{"formula": "β-CSi", "case": "point defect Rh_C, in the q = +1 charge state", "xc": "PBEsol", "remark": "from a small supercell, whose images affect the defect strongly", "distance between Rh and its 4 nearest Si neighbours [Å]": 2.18, "stretching force constant between rhodium and each of its 4 nearest silicon atoms [eV/Å²]": 16.7}